NiWN2 [P63/mmc] / DFT-r2SCAN / volume 9.5 Å³ per atom
CsAlO2 (cesium aluminate) [P6_3mc, No. 186] / DFT-PBE / density 4.41 g/cm³ / cohesive energy 5.03 eV/atom
GaIrTiMg [F-43m, No. 216] / DFT-r2SCAN / magnetic moment 0.00 μB per atom
perovskite rubidium manganese fluoride / r2SCAN+U / shear modulus 34 GPa / Young's modulus 87 GPa; vs observed: shear modulus = 34.1 GPa
Ni2Na3SbO6 [Fddd, No. 70] / DFT-r2SCAN / largest altermagnetic splitting 0.21 eV / mean altermagnetic splitting 0.025 eV / lead of the best altermagnetic order over the best other 4.3 meV per magnetic atom
Y2CaO4 [Fd-3m, No. 227] / DFT-HSE06 / calculated band gap 5.81 eV
AlKS2 [I-4, No. 82] / r2SCAN+rVV10 / magnetic moment 0.00 μB per atom
BaTl4Te3 [R-3m, No. 166] / r2SCAN+rVV10 / bulk modulus 25 GPa
TiKCs2F6 [I4/mmm, No. 139] / DFT-HSE06 / formation energy -3.26 eV per atom
NaCuFeF6 [Pc] / r2SCAN+U / volume 12.1 Å³ per atom
NH4I7 [R3m, No. 160] / DFT-HSE06 / calculated least direct gap 2.04 eV
AlZr6Si [Pm-3, No. 200] / DFT-r2SCAN / formation energy -0.30 eV per atom